DFT (r2SCAN) run on bixbyite In₂O₃, P_O, charge +1, C1 symmetry, local vibrational mode: the only one, mainly a stretch of O-P finished: fractional contribution to the kinetic energy of the mode from one oxygen atom located 1.70 Å from the defect phosphorus = 0.66, proportion of the vibrational mode's kinetic energy localised on the phosphorus of the defect = 0.27, angle of the mode eigenvector to a ⟨110⟩ axis at the defect's phosphorus atom = 4 deg
DFT (r2SCAN) run on 4H-SiC in P6₃mc, No. 186, P_Si-Hᵢ complex, 4H polytype, charge 0, Cs symmetry, local vibrational mode: the 4th highest of 5, mostly of atoms other than the defect's H and P, in a phonon gap finished: squared amplitude of the normalized mass-weighted eigenvector on a C atom 1.84 Å from the defect P, largest of 3 such values = 0.44, 2nd highest kinetic energy distribution (KED) fraction among the 3 carbon atoms 1.84 Å from the defect's phosphorus = 0.10, kinetic energy fraction of the mode localised on the 3rd largest contributor of the 3 C neighbours at 1.84 Å from the defect P = 0.05, squared amplitude of the normalized mass-weighted eigenvector on a Si atom 1.87 Å from the defect H = 0.04, squared amplitude of the normalized mass-weighted eigenvector on a C atom 1.98 Å from the defect P = 0.04
DFT (r2SCAN) run on alpha-Al2O3 in R-3c, C on Al's site next to C on O's site, charge +3, C1 symmetry, local vibrational mode: the 3rd highest of 4, shared by the defect's C and C (remark: the structure may be metastable in r2SCAN) finished: E_kin(atom)/E_kin(mode) for the defect C farther from its nearest O = 0.32, fraction of the mode's kinetic energy on the defect C atom that is closer to its nearest O = 0.28, fractional contribution to the kinetic energy of the mode from one oxygen atom located 1.42 Å from the defect carbon = 0.11, fractional contribution to the kinetic energy of the mode from one oxygen atom located 1.38 Å from the defect carbon = 0.09, fractional contribution to the kinetic energy of the mode from one oxygen atom located 1.48 Å from the defect carbon = 0.07, fractional contribution to the kinetic energy of the mode from one oxygen atom located 1.52 Å from the defect carbon = 0.03
DFT (r2SCAN) run on GaN, Hᵢ-Nᵢ complex, charge +1, C1 symmetry, local vibrational mode: the 4th highest of 7, a bend or wag of H across its bond to N finished: proportion of the vibrational mode's kinetic energy localised on the hydrogen of the defect = 0.95, proportion of the vibrational mode's kinetic energy localised on the nitrogen of the defect = 0.04, vibration angle of the defect's H atom with respect to the c-axis = 35 deg
DFT (r2SCAN) run on beta-Si₃N₄, C_N-C_Si complex, charge +1, C1 symmetry, local vibrational mode: the 2nd highest of 4, in a phonon gap (remark: the structure may be metastable in r2SCAN) finished: fraction of the mode's kinetic energy on an N atom 1.54 Å from the defect's C (larger fraction of 2 such atoms) = 0.22, proportion of the vibrational mode's kinetic energy carried by an N neighbour 1.54 Å away from the C of the defect (lesser share of 2 such neighbours) = 0.13, fractional contribution to the mode kinetic energy from the defect's carbon closest to nitrogen = 0.11, fraction of the mode's kinetic energy localized on the defect's C atom nearest to C = 0.10, fractional contribution to the kinetic energy of the mode from one nitrogen atom located 1.84 Å from the defect carbon = 0.07, fractional contribution to the kinetic energy of the mode from one nitrogen atom located 1.49 Å from the defect carbon = 0.07
DFT (r2SCAN) run on α-quartz SiO₂, C_Si-N_O complex, charge 0, C1 symmetry, local vibrational mode: the 4th highest of 4, in a phonon gap (remark: may lie within the host's longitudinal optical band) finished: proportion of the vibrational mode's kinetic energy localised on the carbon of the defect = 0.21, fraction of the mode's kinetic energy on an O atom 1.40 Å from the defect's C (largest fraction among 3 such atoms) = 0.19, modal KE fraction (nearby Si, higher value of 2) = 0.18, proportion of the vibrational mode's kinetic energy localised on the nitrogen of the defect = 0.14, fractional contribution to the mode's kinetic energy from the 2nd largest contributor of 3 oxygen atoms 1.40 Å from the defect's carbon = 0.10, squared amplitude of the normalized mass-weighted eigenvector on a Si atom 1.74 Å from the defect N = 0.05
DFT (r2SCAN) run on Si, B_Si-Niᵢ complex, charge -1, C3v symmetry, local vibrational mode: the only one found about its light atoms (remark: further local modes may be missing) finished: proportion of the vibrational mode's kinetic energy localised on the boron of the defect = 0.88, squared amplitude of the normalized mass-weighted eigenvector on a Si atom 2.03 Å from the defect B = 0.09, angle of the mode eigenvector to a ⟨111⟩ axis at the defect's boron atom = 0 deg
DFT (r2SCAN) run on cubic diamond (C), B_C-Hᵢ complex, charge 0, C1 but nearly Cs symmetry, local vibrational mode: the highest of 3, an asymmetric C-H-B stretch finished: proportion of the vibrational mode's kinetic energy localised on the hydrogen of the defect = 0.94, proportion of the vibrational mode's kinetic energy localised on the boron of the defect = 0.03, angle of the mode eigenvector to a ⟨111⟩ axis at the defect's hydrogen atom = 12 deg
DFT (r2SCAN) run on HfO2 in Pca21, Si on Hf's site next to interstitial H, charge -1, C1 symmetry, local vibrational mode: the highest of 6, mainly a stretch of Si-H finished: proportion of the vibrational mode's kinetic energy localised on the hydrogen of the defect = 0.97, proportion of the vibrational mode's kinetic energy localised on the silicon of the defect = 0.03
DFT (r2SCAN) run on zincblende BN, Nᵢ, charge -1, D2d symmetry, local vibrational mode: the 2nd highest of 2, degenerate finished: proportion of the vibrational mode's kinetic energy localised on the nitrogen of the defect = 0.52, greater of the fractional contributions to the mode kinetic energy from the 2 B neighbours 1.39 Å away from the N of the defect = 0.22, squared amplitude of the normalised mass-weighted eigenvector on a B atom 1.39 Å from the defect N, smaller of 2 such values = 0.21, angle of the mode eigenvector to a ⟨110⟩ axis at the defect's nitrogen atom = 3 deg
DFT (r2SCAN) run on InGaZnO₄ in P2/m, No. 10, Si_Ga-Si_Ga complex, Ga and Zn ordered in rows, charge +2, Ci but nearly C2h symmetry, local vibrational mode: the 8th highest of 8 finished: fraction of the mode's kinetic energy on an O atom 1.66 Å from the defect's Si (largest fraction among 4 such atoms) = 0.21, fractional contribution to the mode's kinetic energy from the 2nd largest contributor of 4 oxygen atoms 1.66 Å from the defect's silicon = 0.19, fractional contribution to the mode's kinetic energy from the 3rd largest contributor of 4 oxygen atoms 1.66 Å from the defect's silicon = 0.17, weight in the mode's kinetic energy distribution (KED) of a single O at 1.66 Å from the defect Si, 4th highest of 4 such atoms = 0.16, modal KE fraction on the other defect Si = 0.07, fraction of the mode's kinetic energy on an O atom 1.62 Å from the defect's Si (larger fraction of 2 such atoms) = 0.06
DFT (r2SCAN) run on InP, P_In, charge +2, Td symmetry, local vibrational mode: the highest of 2 found about its light atoms, 3-fold degenerate (remark: further local modes may be missing) finished: proportion of the vibrational mode's kinetic energy localised on the phosphorus of the defect = 0.61, fraction of the mode's kinetic energy on one P atom 2.27 Å from the defect P (largest among 4 such atoms) = 0.08, mode kinetic energy fraction on the 2nd largest contributor of the 4 P neighbors 2.27 Å from the defect's P = 0.08, proportion of the mode's vibrational kinetic energy localized on one P neighbor 2.27 Å from the P of the defect (3rd highest of 4 such neighbors) = 0.08, fraction of the mode's kinetic energy on one P atom 2.27 Å from the defect P (4th largest among 4 such atoms) = 0.08
DFT (r2SCAN) run on sinoite (Si₂N₂O), B_Si-V_N complex, charge 0, C1 symmetry, local vibrational mode: the highest of 2, mainly a stretch of O-B (remark: may lie within the host's longitudinal optical band) finished: proportion of the vibrational mode's kinetic energy localised on the boron of the defect = 0.49, fractional contribution to the kinetic energy of the mode from one oxygen atom located 1.38 Å from the defect boron = 0.24, fractional contribution to the kinetic energy of the mode from one nitrogen atom located 1.47 Å from the defect boron = 0.03
DFT (r2SCAN) run on beta-Ga₂O₃ in C2/m, No. 12, C_O-Hᵢ complex, charge +1, at a 3-fold site of O, C1 symmetry, local vibrational mode: the 4th highest of 4 (remark: may lie within the host's longitudinal optical band) finished: proportion of the vibrational mode's kinetic energy localised on the carbon of the defect = 0.86, squared amplitude of the normalized mass-weighted eigenvector on a Ga atom 1.93 Å from the defect C = 0.03, squared amplitude of the normalized mass-weighted eigenvector on a Ga atom 1.98 Å from the defect C = 0.02, fractional contribution to the kinetic energy of the mode from one oxygen atom located 1.61 Å from the defect carbon = 0.02
DFT (r2SCAN) run on zircon-type HfSiO₄, F_O-V_Hf complex, charge -3, Cs symmetry, local vibrational mode: the only one, mainly a stretch of Si-F, in a phonon gap finished: proportion of the vibrational mode's kinetic energy localised on the fluorine of the defect = 0.53, squared amplitude of the normalized mass-weighted eigenvector on a Si atom 1.62 Å from the defect F = 0.34, vibration angle of the defect's F atom with respect to the c-axis = 57 deg
DFT (r2SCAN) run on monoclinic ZrO₂ in P2₁/c, No. 14, C_O-Si_Zr complex, charge +2, at a 3-fold site of O, C1 symmetry, local vibrational mode: the highest of 2 finished: proportion of the vibrational mode's kinetic energy localised on the carbon of the defect = 0.67, fractional contribution to the kinetic energy of the mode from one oxygen atom located 1.42 Å from the defect carbon = 0.18, proportion of the vibrational mode's kinetic energy localised on the silicon of the defect = 0.07, fractional contribution to the kinetic energy of the mode from one oxygen atom located 1.46 Å from the defect carbon = 0.06
DFT (r2SCAN) run on c-BAs, Hᵢ-Hᵢ complex, charge 0, C3v symmetry, local vibrational mode: the 5th highest of 6, a bend or wag of H across its bonds to As and B, 2-fold degenerate, in a phonon gap (remark: the cell may be too small) finished: fractional contribution to the mode kinetic energy from the defect's hydrogen closest to arsenic = 0.51, modal KE fraction (nearby B, maximum of 3 values) = 0.11, normalized kinetic energy distribution (KED) weight of the B atom contributing 2nd most to the mode out of 3 nearby = 0.11, fractional contribution of a nearby boron atom to the kinetic energy of the mode (3rd highest of 3 such contributions) = 0.11
DFT (r2SCAN) run on AlN, V_N-Hᵢ complex, charge 0, Cs symmetry, local vibrational mode: the highest of 3, an asymmetric Al-H-Al stretch finished: proportion of the vibrational mode's kinetic energy localised on the hydrogen of the defect = 0.98, vibration angle of the defect's H atom with respect to the c-axis = 90 deg
DFT (r2SCAN) run on cubic Y₂O₃, Si_Y-V_Y complex, charge -2, C1 symmetry, local vibrational mode: the highest of 4, mainly a stretch of O-Si finished: fractional contribution to the kinetic energy of the mode from one oxygen atom located 1.64 Å from the defect silicon = 0.51, proportion of the vibrational mode's kinetic energy localised on the silicon of the defect = 0.44, angle of the mode eigenvector to a ⟨111⟩ axis at the defect's silicon atom = 6 deg
DFT (r2SCAN) run on 2H-MoS₂, Cl_S-Hᵢ complex, 2H polytype, at the measured lattice, charge 0, Cs symmetry, local vibrational mode: the 2nd highest of 5, a bend or wag of H across its bonds to Mo and Cl finished: proportion of the vibrational mode's kinetic energy localised on the hydrogen of the defect = 0.95, squared amplitude of the normalized mass-weighted eigenvector on a Mo atom 1.62 Å from the defect H = 0.02, vibration angle of the defect's H atom with respect to the c-axis = 49 deg
DFT (r2SCAN) run on GaP, Cd_Ga-Hᵢ complex, charge 0, C3v symmetry, local vibrational mode: the 3rd highest of 4, 2-fold degenerate, in a phonon gap (remark: less sure, as it changed much in a smaller cell) finished: proportion of the vibrational mode's kinetic energy localised on the hydrogen of the defect = 0.27, squared amplitude of the normalized mass-weighted eigenvector on a P atom 1.40 Å from the defect H = 0.23, kinetic energy fraction of the mode localized on a P atom near the defect = 0.05, modal KE fraction (nearby Ga, maximum of 3 values) = 0.04, normalized kinetic energy distribution (KED) weight of the Ga atom contributing 2nd most to the mode out of 3 nearby = 0.04, fractional contribution of a nearby gallium atom to the kinetic energy of the mode (3rd highest of 3 such contributions) = 0.04
DFT (r2SCAN) run on HfZrO₄ in Pc, No. 7, Ga_Hf-Hᵢ complex, polar orthorhombic phase, Hf and Zr in alternate (001) planes, charge -2, C1 symmetry, local vibrational mode: the highest of 3 (remark: the structure may be metastable in r2SCAN) finished: proportion of the vibrational mode's kinetic energy localised on the hydrogen of the defect = 0.98